{"formula": "(110)-oriented Cu2BeSiTe4 surface", "sg": "I-4", "xc": "r2SCAN meta-GGA", "remark": "may be polar", "surface energy [J/m2]": 0.45}
{"formula": "bismuth selenochloride (BiSeCl)", "sg": "Pnma", "xc": "HSE06+D3", "volume [Å³/atom]": 25.1}
{"formula": "Zn2TiO4", "sg": "P4322", "xc": "r2SCANh", "calculated band gap [eV]": 3.79, "experiment": "Zn2TiO4 (cubic inverse spinel, Fd-3m): optical gap = 3.56 eV (direct Tauc plot, phase assigned within multiphase powder, diffuse reflectance Tauc plot)"}
{"formula": "LuAP (LuAP)", "xc": "r2SCAN+rVV10", "highest vibration at Γ, without the longitudinal shift [cm⁻¹]": 735, "strongest Raman line between 700 and 1400 cm⁻¹ [cm⁻¹]": 704, "scattering efficiency of the strongest Raman line between 700 and 1400 cm⁻¹ [10⁻⁹ per cm and steradian]": 0.137, "share of the strongest Raman line between 700 and 1400 cm⁻¹ in the spectrum's area [%]": 0.00, "scattering efficiency of all the Raman lines between 700 and 1400 cm⁻¹, longitudinal ones aside [10⁻⁹ per cm and steradian]": 0.2}
{"formula": "MnCoGe", "sg": "P63mc", "xc": "r2SCAN, with independent particles", "film's extinction coefficient k at 365 nm": 2.34, "film's refractive index n at 365 nm": 2.48}
{"formula": "CuRuO4", "sg": "Pnc2", "xc": "r2SCAN meta-GGA", "calculated band gap [eV]": 0.00}
{"formula": "Ti3TlN", "sg": "Cmcm", "xc": "r2SCAN meta-GGA", "bulk modulus [GPa]": 141}
{"formula": "calcium metagermanate perovskite", "sg": "Pnma", "xc": "r2SCAN+rVV10", "magnetic moment [μB/atom]": 0.00}
{"formula": "scandium metaphosphate (ScP3O9)", "sg": "Cc", "xc": "r2SCAN meta-GGA", "formation energy [eV/atom]": -2.68}
{"formula": "Li4Pd3", "sg": "I4/mmm", "xc": "vdW-DF-cx", "volume [Å³/atom]": 13.3}
{"formula": "ordered Hf0.5Zr0.5N", "sg": "R-3m", "xc": "GGA-PBEsol", "resistivity at 300 K [μΩ cm]": 12.7}
{"formula": "ordered Mg0.5Cd0.5Te", "sg": "P-4m2", "xc": "r2SCAN+rVV10", "lattice thermal conductivity in its best direction at 300 K by the Boltzmann equation in r2SCAN [W/(m K)]": 5.51, "rise in the lattice thermal conductivity in r2SCAN with dispersion forces at 300 K with one isotope of each element [%]": 2.13}